Crystal, Symmetry, Case, Functional, Ratio of the best axis's peak power factor with holes at 600 K by AMSET to the worst axis's at that doping, Peak figure of merit with holes at 600 K for an assumed lattice, Holes' deformation potential [eV], "Electronic permittivity, as AMSET was given it", "Static permittivity, as AMSET was given it", Polar phonon's effective energy [meV]
orthorhombic WMoI4, "Cmc21, #36", "temperature: 600, carriers: holes, doping: 19", r2SCAN meta-GGA, 1.4, 0.04, 0.6, 5.1, 5.7, 16